Calculated properties

Compound & Space group & Case & Functional & Energy of formation [eV] \\
\hline
Ga$_2$Al$_4$P$_3$As$_3$ & Pm, No. 6 & V$_{Al}^{×}$ (site 1 of 4), 24-atom cell, from the pure elements & PET-OMat-S+D3(BJ) (machine-learned potential) & 4.28 \\